| Formula | Functional | Remark | Result |
|---|---|---|---|
| amorphous Te-As-Si (35 at.% As and 14 at.% Si, balance Te) | r²SCAN with HSE06's shift | a learned potential made the glass; this method failed a lab check: Tauc gap, between like materials | calculated Eg (Tauc) 0.953 eV |
| amorphous Zr67Ti33 oxide | r²SCAN with HSE06's shift | a learned potential made the glass | calculated Eg (Tauc) 4.298 eV; RI at 633 nm 2.260 |